Simulation summary

compound & symmetry & system & functional & calculated HOMO-LUMO energy gap ΔE$_{HL}$ [eV] \\
\hline
monoclinic Ge$_{5}$Si & Cm & silicon-site gallium, 25% Ga doping, in-plane biaxial strain of +1.5%, (11$\bar{2}$0) orientation (pseudocubic {110}) & PBE & 0.000 \\
hexagonal RbPb$_{2}$PBr$_{2}$ & P$\bar{6}$m2 & bromine-site selenium, x_Se = 12.5% & HSE06 & 0.000 \\
trigonal In$_{2}$GaN$_{3}$ & P3m1 & neutral gallium interstitial, cell size N$_{atoms}$ = 36 & HSE06 & 0.000 \\
orthorhombic ordered W$_{0.25}$Mo$_{0.75}$S$_{2}$ & Pmm2 & molybdenum-site iron (site 3 of 3), 1 out of 6 & PBE & 0.000 \\
trigonal SnSi$_{2}$Ge$_{3}$ & P3m1 & silicon-site gallium (site 2 of 4), 1 out of 12 & LDA & 0.000 \\
trigonal ordered Ge$_{0.875}$Si$_{0.125}$ & P3m1 & neutral fluorine interstitial, cell size N$_{atoms}$ = 32 & RPBE & 0.000 \\
WMo3S6Se2 & Cm & neutral S vacancy (site 3 of 6), 24-atom cell & optB86b-vdW & 0.177 \\
monoclinic ordered ZrSnS$_{3.5}$Se$_{0.5}$ & Cm & neutral tin-on-sulfur antisite (site 2 of 5), cell size N$_{atoms}$ = 24 & r²SCAN & 0.000 \\
Ga6As5Sb & P1 & neutral Sb-on-As antisite (site 3 of 5), 24-atom cell & PBEsol & 0.025 \\
hexagonal HgS & P6$_{3}$mc & - & r2SCAN+D3(BJ)-ATM & 0.000 \\
SnSi2 & Cm & C substituting for Sn (site 1 of 4), 25% C & mBJ & 0.000 \\
chalcopyrite CuGaSe$_{2}$ & I$\bar{4}$2d & - & PBEsol & 0.140 \\
orthorhombic ordered Sn$_{0.5}$Ge$_{0.5}$Se$_{0.5}$Te$_{0.5}$ & Pmm2 & germanium-site copper, doped with 12.5% copper, biaxially strained by -0.75% in the ordered crystal's own (001) plane & SCAN & 0.000 \\
rhombohedral CdSnO$_{3}$ & R32 & cadmium-site gallium, 1 out of 6 & PBEsol & 0.000 \\
trigonal In$_{5}$AlN$_{6}$ & P3m1 & neutral lithium interstitial, cell size N$_{atoms}$ = 36 & PBE & 0.000 \\
AlSb & P3m1 & neutral Al vacancy, under +1% of biaxial strain in the (0001) plane, 36-atom cell & PBE & 0.000 \\